{"formula": "orthorhombic tantalum(V) nitride (Ta3N5)", "sg": "Cmcm", "case": "Pb_Ta center, Wyckoff position 8f, coordinated by 6 N at 2.09 Å on average", "xc": "DFT (r2SCAN)", "Pb–N nearest-neighbour bond length for charge +3 [angstrom]": 2.11, "off-centre displacement of the Pb atom at charge +3 [angstrom]": 1.73, "Pb–N nearest-neighbour bond length for charge -1 [angstrom]": 2.06, "off-centre displacement of the Pb atom at charge -1 [angstrom]": 0.14, "Pb–N nearest-neighbour bond length for charge -3 [angstrom]": 2.16, "off-centre displacement of the Pb atom at charge -3 [angstrom]": 0.28}
{"formula": "monoclinic Al7BN8", "sg": "Cm", "case": "Pb_Al center, ordered-alloy cell, site 4b, N coordination number 4, mean interatomic distance to these N atoms 1.90 Å", "xc": "hybrid DFT (HSE06)", "Pb–N nearest-neighbour bond length for charge +1 [angstrom]": 2.08, "off-centre displacement of the Pb atom at charge +1 [angstrom]": 0.04, "Pb–N nearest-neighbour bond length for charge 0 [angstrom]": 2.15, "off-centre displacement of the Pb atom at charge 0 [angstrom]": 0.15, "Pb–N nearest-neighbour bond length for charge -1 [angstrom]": 2.19, "off-centre displacement of the Pb atom at charge -1 [angstrom]": 0.15}